DFT results

compound, case, theory, remark, mean bond length ⟨r⟩ of the stretching bonds [Å], Cartesian spring constant between the bonded atoms along the internuclear axis [eV/Å²]
amorphous SiO2 with a surface OH density of 4.1 nm⁻², "band of the antisymmetric C-H stretch of CH2 bonded to C and N (the lower in wavenumber of 2 such; one mode per cell) at the reacting site before the step O-H* + (O)2Hf(NEtMe)2* → (O)3Hf(NEtMe)* + HNEtMe (earlier: Hf(NEtMe)4 binds at O-H and loses NEtMe as HNEtMe, then the grafted group loses NEtMe as HNEtMe to another O-H), slab model with a cell area of 1.5 nm²", r2SCAN+rVV10, "one small patch, and a learned potential made the glass", 1.102, 27.2